With transition-state theory on optB88-vdW//r²SCAN+rVV10, we obtain for the reaction [C7H5O2]* + Ru(tmm)(CO)3 → [C7H5O2]Ru(tmm)(CO)2* + CO (Ru(tmm)(CO)3 = tricarbonyl(trimethylenemethane)ruthenium) at a full inhibitor layer of benzoic acid (bound by PhCOOH + OH* → C7H5O2* + H2O; 0.7 per nm²) on SiOCH model surface of methylated a-SiO₂ (2.8 Si-CH₃/nm², 1.4 OH/nm²) (1.45 nm² supercell, gas pressure 10 Pa) (remark: not checked against measurements; an unconfirmed saddle; one patch of a glass that a learned potential made; the slab may have a lower form; with estimated vibrations) a log10(net TOF / s⁻¹) at 150 °C, without competing reactions of -13.6, a log10(net TOF / s⁻¹) at 250 °C, without competing reactions of -11.1 and a log10(net TOF / s⁻¹) at 350 °C, without competing reactions of -9.4.